We ran LAK on r2SCAN geometries on an O atom (bonded to 3 In at 2.03 to 2.15 Å) in amorphous form of In2O3 (quenched structure 3, no defects) (remark: such values missed their lab check; a learned potential made the glass) and found that its oxygen-17 quadrupolar coupling C_Q is 3.30 MHz.
We ran HSE06 ΔSCF on r2SCAN geometries on an O atom (neighbours Ga at 1.85 Å (which has 4 O), Ga at 1.88 Å (4 O), Ga at 1.92 Å (4 O); 2.38 Å from the defect) at an O vacancy (charge +2; the missing O was bonded to 3 Ga; nearest metals Ga at 2.4 Å, Ga at 2.4 Å, Ga at 3.0 Å, Ga at 3.2 Å and Ga at 3.5 Å) in amorphous form of Ga2O3 (remark: not checked against measurements; a learned potential made the glass; includes a lasting rearrangement of the glass; without the cell's charged background, about 0.2 eV higher per unit of positive charge) and found that its O 1s binding energy relative to the average for oxygen in the defect-free film is 0.75 eV.
When the gas-phase reaction TiCl4(SMe2) → TiCl4 + Me2S is calculated with PBE0-D3(BJ) (remark: not checked against measurements), the BDE at 298 K is 54.5 kJ/mol and the reaction entropy at 298 K and 1 bar is 154 J/(mol K).
When Si substituting for Mo at the coincidence interface of tetragonal MoSi2(110) with N-terminated wurtzite AlN(000-1) (1 antisite/0.71 nm², 4:9 surface-cell match, twist angle 0.1°, strain in AlN of -2.8% and -3.1%) is calculated with RPBE (remark: the same calculation in r2SCAN missed its lab check; an idealized interface, with no sites tried inside the AlN; the conductor would break within itself first; the fracture surfaces are metastable), the Rice–Wang change in the work of separation per antisite atom on the MoSi2 fracture surface (negative if embrittling) is -1.85 eV.
We ran HSE06 hybrid DFT on a vacancy of In in InGaZnO4 (P2/m) (Ga and Zn ordered in rows, charge -1, spin 1, on the In site with 6 O at a mean 2.19 Å, about C2h symmetry, nucleus: In with 6 O at 2.15 to 2.21 Å, 3.82 Å from the atom with the most spin, mean of 2 alike) (remark: this charge is never the stable one; the isotropic part lacks core polarization) and found that its principal ¹¹⁵In hyperfine coupling constant of smallest magnitude is -0.76 MHz, its principal ¹¹⁵In hyperfine coupling constant of intermediate magnitude is -1.34 MHz and its largest-magnitude principal value of the ¹¹⁵In hyperfine tensor is -1.40 MHz.
We ran optB88-vdW//r2SCAN+rVV10 on the reaction [C2H3O2]* + HfCp2Cl2 → Cl* + [C2H3O2]Hf(C5H5)2Cl (HfCp2Cl2 = dichlorobis(cyclopentadienyl)hafnium) at a full inhibitor layer of acetic acid (bound by AcOH + OH* → C2H3O2* + H2O; 3.4 per nm²), less one molecule per cell, on amorphous SiO2 with 4.1 OH per nm² (1.45 nm² cell) (remark: not checked against measurements; one patch of a glass that a learned potential made; the slab has a lower form) and found that its ΔE‡ relative to the separated reactants is 1.18 eV, its E_TS − E_IS, with the adsorbed state as initial state (IS) is 2.39 eV, its reaction energy before product desorption, relative to the separated reactants is -0.46 eV and its overall reaction energy, separated reactants to separated products is 0.45 eV.
We ran HSE06 on r2SCAN+rVV10 geometries on Lu-doped wurtzite GaN with Lu on 16.7% of cation sites ((0001) film with ε_xx = ε_yy = -1% in the film plane, one Ga40Lu8N48 SQS supercell, all dipoles reversed together via the layered hexagonal structure) and found that its computed VBM–CBM gap (at the transition state) is 3.06 eV.
When a C atom (in C5H9O2; bonded to 2 O and C) of reacted tBuCOOH (split into C5H9O2 (on Hf) and H (on O)) on monoclinic HfO2(-111) hydroxylated to 2.3 bridged and 2.3 terminal OH groups/nm² (coverage 0.76 × 10¹⁴ cm⁻²) is calculated with PBEsol ΔSCF on r2SCAN+rVV10 geometries (remark: its lab check passed, but had no case like this; other products may be lower; less sure, as electrons probably drifted into a level that the hole pulls down), the C 1s BE (vs. E_vac of the adsorbate-free surface, one-point calibration to experiment) is 293.37 eV.
We ran r2SCAN meta-GGA on an O atom (neighbours Zn at 1.98 Å (which has 4 O), In at 2.10 Å (5 O), Zn at 2.12 Å (5 O), In at 2.26 Å (6 O); 3.82 Å from the defect) at interstitial H (charge -1; as H on metal; nearest metals In at 1.8 Å, In at 2.0 Å, In at 2.4 Å, In at 3.2 Å and In at 3.6 Å) in amorphous In-Ga-Zn oxide (In:Ga:Zn = 4:1:1) (remark: such values missed their lab check; a learned potential made the glass; the structure isn't a minimum in HSE06; usually not the lowest form at this charge; includes a lasting rearrangement of the glass) and found that its oxygen-17 quadrupolar coupling C_Q is 2.24 MHz and its asymmetry parameter of the nuclear quadrupole interaction is 0.69.
When N-doped amorphous In-Zn-O (one N_O, In:Zn = 1:1) (in place of an O atom that had two Zn neighbors at 1.86 and 1.88 Å and one In neighbor at 2.07 Å) is calculated with r2SCAN meta-GGA (remark: a learned potential made the glass; not checked against measurements, and a related check on crystals missed; the RPA puts such levels lower in energy; one site in one model), the (+/−) charge transition level below the CBM is 0.33 eV.
When COS on an unpassivated Ge(100) wafer surface, p(2×2) with buckled dimers (molecularly adsorbed at 0.78 per nm²) is calculated with ωB97M-V//r2SCAN+rVV10 (remark: the same calculation in r2SCAN+rVV10 missed its lab check), the adsorption energy E_ads (negative = exothermic) is -1.09 eV.
We ran PBEsol on r2SCAN geometries on the model's 2 W atoms bonded to seven W, two O and one Hf in the electrode in a stack of monoclinic HfO2(010) between W(110) electrodes (remark: atoms' shifts narrowly missed their lab check; one small model of the interface) and found that its mean W 4f binding energy minus its electrode-interior mean in the initial-state picture is 0.57 eV, its W 4f ΔBE (initial state, min) vs. the electrode-interior average is 0.48 eV and its upper end of the range of initial-state W 4f XPS shifts relative to the mean line within the electrode is 0.66 eV.